Calculated properties

Cu(111) (one adatom), reaction Cu* + Hhfac(g) + PMe3(g) → Cu(hfac)(PMe3)(g) + 0.5 H2(g) at the added Cu atom (originally bonded to 3 Cu), cell area 1.37 nm² by rev-vdW-DF2//r2SCAN+rVV10 (remark: not checked against measurements) → overall reaction energy per atom removed -0.89 eV
gas-phase DEA channel CO(OH)₂ + e⁻ → HOCO⁻ + OH, parent molecule: carbonic acid by CCSD(T)//ωB97X-D3(BJ) (remark: not checked against measurements) → thermochemical threshold energy at 0 K 3.26 eV
amorphous 1:2:1 indium-gallium-zinc oxide, Zn atom (neighbours O at 1.96, 2.00 and 2.09 Å; H at 1.64 Å; nearest metal Zn at 2.81 Å; 1.64 Å from the defect) at an O vacancy holding one H (charge 0; as H on metal; the missing O was bonded to 1 In and 2 Zn; nearest metals Zn at 1.8 Å, Zn at 1.8 Å, In at 2.6 Å, Ga at 3.3 Å and Ga at 3.7 Å) by HSE06 on r2SCAN geometries (remark: a learned potential made the glass; this form is never the stable one in HSE06) → net s spin on the atom (in its PAW sphere) 0.010 electrons, net p spin on the atom (in its PAW sphere) 0.008 electrons, net d spin on the atom (in its PAW sphere) 0.001 electrons
otherwise H-covered 4H-SiC(000-1) with bilayer steps, reaction H(g) + Cl* → HCl(g) (abstraction by a radical) at a surface Si atom at a step's edge, a neighbouring Si bears H, 2.62 nm² cell by rev-vdW-DF2//r2SCAN+rVV10 (remark: not checked against measurements) → adsorption energy before reaction (negative if bound) -0.10 eV, reaction energy (from the separated reactants to the separated products) 0.08 eV, reaction energy (from the separated reactants to the adsorbed products, before desorption) -0.09 eV, desorption energy of the gaseous product 0.18 eV
aqueous cleavage of the Hf-O bond of Hf(OH)3-OAl(OH)2(H2O) (a cluster model of doped or mixed HfO2) by H3PO4, extra explicit waters: 3, etchant: 1 M, path: new group binds to the metal first by ωB97M-V/SMD//B3LYP-D4 (remark: this method missed its lab check; the change with temperature is unreliable; the metal has fewer neighbors than in many solids, so may react far more easily than its film; the metal may hold too few waters; ωB97M-V's barriers on metals are below measured ones; forms with a further bridge, which can be much lower, were left out) → Gibbs energy barrier at 80 °C (largest rise from the reactants or any minimum reached first) 67.1 kJ/mol, log10 of the Eyring rate per bond in s⁻¹ (80 °C, 1 mol/L of etchant) 2.9, Gibbs energy barrier at 160 °C (largest rise from the reactants or any minimum reached first) 68.7 kJ/mol, log10 of the Eyring rate per bond in s⁻¹ (160 °C, 1 mol/L of etchant) 4.7
gaseous AlMe2Cl(PH3) by PBE0-D3(BJ) → dipole moment 4.41 D, HOMO energy -7.36 eV, calculated HOMO-LUMO gap 6.69 eV, zero-point energy 261.0 kJ/mol, standard entropy at 298 K 420 J/(mol K), harmonic wavenumber of the strongest infrared band 686 cm-1
hydroxylated m-ZrO₂(1̄11) surface (4.5 bridging OH/nm²), tetrakis(dimethylamido)hafnium adsorbed on a full inhibitor layer of aniline (bound by aniline + OH* → C6H6N* + H2O; 2.3 per nm²), less one molecule per cell,, supercell area 1.33 nm², p_gas = 10 Pa by transition-state theory on rev-vdW-DF2//r2SCAN+rVV10 (remark: not checked against measurements; with estimated vibrations) → log10 of the equilibrium fractional coverage by the intact molecule, ignoring reactions (250 °C) -7.4
AlBr₃ adsorbed on the Al-terminated Al₃Ti(110) surface by detailed balance with unit sticking on RPBE//rev-vdW-DF2 (remark: the same calculation in rev-vdW-DF2 missed its lab check on binding energies) → log10 of the desorption rate constant in s⁻¹ (200 °C) 3.9, log10 of the desorption rate constant in s⁻¹ (300 °C) 6.1, log10 of the desorption rate constant in s⁻¹ (400 °C) 7.6
ligand-dissociation step W(N(CH₃)₂)* ⟶ W* + N(CH₃)₂* at the W(110) surface by harmonic transition-state theory on rev-vdW-DF2 (remark: this method missed its lab check on barriers) → log10 of the forward rate constant in s⁻¹ (200 °C) 6.9, log10 of the forward rate constant in s⁻¹ (300 °C) 7.9, log10 of the forward rate constant in s⁻¹ (400 °C) 8.7, log10 of the backward rate constant in s⁻¹ (300 °C, per site at unit coverages) 6.7
gas-phase reaction GaEt3(NCMe) → GaEt3 + MeCN, NCMe: acetonitrile by ωB97M(2)//PBE0-D3(BJ) (remark: this method missed its lab check) → bond dissociation enthalpy at 298 K 46.7 kJ/mol
amorphous In-Ga-Zn oxide (In:Ga:Zn = 5:1:6), O atom (bonded to 2 In and 2 Zn at 1.97 to 2.12 Å), defect-free, quenched sample 3 by DFT (r2SCAN) (remark: such values missed their lab check; a learned potential made the glass) → quadrupole coupling C_Q of ¹⁷O -2.98 MHz, field-gradient asymmetry η 0.47
the gas-phase ion-pair formation e⁻ + W(C2H4)(CO)5 → W(CO)5⁻ + C2H4⁺ + e⁻ by B2GP-PLYP-D3(BJ)//ωB97X-D3(BJ) (remark: not checked against measurements) → thermochemical threshold energy at 0 K 9.62 eV
α-Al₂O₃(0001), hydroxylated, 15.3 bridging OH groups/nm², reaction O-H* + SiH(NMe2)3 → O-SiH(NMe2)2* + HNMe2 (first ligand exchange), surface supercell of 1.37 nm² by RPBE//r2SCAN+rVV10 (remark: r2SCAN+rVV10 missed its lab check on barriers) → transition-state energy (relative to the separated reactants) 2.51 eV, reverse barrier (from the adsorbed products) 1.77 eV
H-covered GaN(0001), reaction NH2(g) + H* → NH3(g) (abstraction by a radical) at a surface Ga atom, H on three top atoms in four, 1.05 nm² cell by r2SCAN+rVV10 (remark: not checked against measurements) → adsorption energy before reaction (negative if bound) -1.78 eV, reaction energy (from the separated reactants to the separated products) -1.24 eV, reaction energy (from the separated reactants to the adsorbed products, before desorption) -3.21 eV, desorption energy of the gaseous product 1.97 eV
one Pt atom on free-standing monolayer 1T-PtSe2 with one Pt vacancy, binding site reached from above, in-plane periodic sheet, 47 atoms per cell excluding the adatom by HSE06+rVV10 on r2SCAN+rVV10 geometries → highest filled level relative to the vacuum (on the atom's side) -5.39 eV, lowest empty level relative to the vacuum (on the atom's side) -4.56 eV
diamond cubic Si in Fd-3m, Ge on Si's site next to interstitial Si, charge -1, spin 1/2, about Cs symmetry, nucleus: Si with 4 Si at 2.36 to 2.37 Å, 2.94 Å from the atom with the most spin, mean of 2 alike by PBEsol on HSE06 geometries (remark: probably depends on the cell's size; sensitive to the k-mesh) → net spin on the atom (in its Voronoi cell) 0.025 electrons